Simulation summary

Calculations on BaAuNpO₆ in C2, monoclinic with r2SCAN shifted to the HSE06 gap with spin–orbit coupling yield a calculated absorption onset relative to the band gap of 0.06 eV, an absorption threshold for vertical transitions at α = 10 μm⁻¹ of 3.34 eV, an absorption coefficient at 589 nm from direct transitions of 0.00 per μm and an ideal solar cell efficiency η (thickness L = 0.5 μm, direct absorption) of 14.4 %.
Calculations on Ba₂TaO₅ in Pnma, orthorhombic with r2SCAN shifted to the HSE06 gap yield a calculated absorption onset relative to the band gap of 0.09 eV, an absorption threshold for vertical transitions at α = 10 μm⁻¹ of 2.56 eV, an absorption coefficient at 589 nm from direct transitions of 0.00 per μm and an ideal solar cell efficiency η (thickness L = 0.5 μm, direct absorption) of 15.4 %.
Calculations on YScBrCl₂ in C2/m, monoclinic with r2SCAN+rVV10 shifted to the HSE06 gap yield a calculated absorption onset relative to the band gap of 0.20 eV, an absorption threshold for vertical transitions at α = 10 μm⁻¹ of 1.40 eV, an absorption coefficient at 589 nm from direct transitions of 34 per μm and an ideal solar cell efficiency η (thickness L = 0.5 μm, direct absorption) of 27.3 %.
With r2SCAN+rVV10 shifted to the HSE06 gap, we obtain for VS2 in Fmm2 a calculated absorption onset relative to the band gap of 0.20 eV, an absorption threshold for vertical transitions at α = 10 μm⁻¹ of 1.49 eV, an absorption coefficient at 589 nm from direct transitions of 25 per μm and an ideal solar cell efficiency η (thickness L = 0.5 μm, direct absorption) of 21.4 %.
Calculations on C₇H₃ClN₄ in P2₁/c, monoclinic with r2SCAN+rVV10 shifted to the HSE06 gap yield a calculated absorption onset relative to the band gap of 0.01 eV, an absorption threshold for vertical transitions at α = 10 μm⁻¹ of 2.80 eV, an absorption coefficient at 589 nm from direct transitions of 0.00 per μm and an ideal solar cell efficiency η (thickness L = 0.5 μm, direct absorption) of 7.7 %.
Calculations on Sr₂YMoO₆ in C2/m, monoclinic with r2SCAN+U shifted to the HSE06 gap yield a calculated absorption onset relative to the band gap of 1.74 eV, an absorption threshold for vertical transitions at α = 10 μm⁻¹ of 3.29 eV, an absorption coefficient at 589 nm from direct transitions of 0.51 per μm and an ideal solar cell efficiency η (thickness L = 0.5 μm, direct absorption) of 8.5 %.
With r2SCAN shifted to the HSE06 gap, we obtain for GaCrS₃ in C2/c, monoclinic a calculated absorption onset relative to the band gap of 0.22 eV, an absorption threshold for vertical transitions at α = 10 μm⁻¹ of 2.62 eV, an absorption coefficient at 589 nm from direct transitions of 0.29 per μm and an ideal solar cell efficiency η (thickness L = 0.5 μm, direct absorption) of 17.5 %.
With r2SCAN+rVV10 shifted to the HSE06 gap, we obtain for RbLa₂CuSe₄ in Cmcm, orthorhombic a calculated absorption onset relative to the band gap of 1.05 eV, an absorption threshold for vertical transitions at α = 10 μm⁻¹ of 3.19 eV, an absorption coefficient at 589 nm from direct transitions of 0.69 per μm and an ideal solar cell efficiency η (thickness L = 0.5 μm, direct absorption) of 12.4 %.